First-principles data

| Crystal | Space group | Functional | Result |
|---|---|---|---|
| orthorhombic ScGe | Cmcm | r²SCAN | formation energy per atom -0.90 eV per atom |
| trigonal Sr₂MgH₆ | P3̄m1 | the static χ⁽²⁾, static, by perturbation theory | max. static d_eff (all polarizations parallel) 0.00 pm/V; powder-averaged static SHG coefficient 0.00 pm/V |
| rhombohedral GaGe₂As | R3m | r2SCAN+D4 | smallest energy separation to the next band among states near the valence band maximum 0.00 eV; lowest hole effective mass in any crystal direction 0.23 m_e; largest principal effective mass of holes 0.53 m_e; energy separation to the next band at the valence band maximum 0.00 eV; max(⟨m_e*⟩, ⟨m_h*⟩) 0.29 m_e; contrast between the preferred directions of electrons and holes 3.2 |
| cubic La₆ScTl | Fm3̄m | r²SCAN | formation energy per atom -0.12 eV per atom |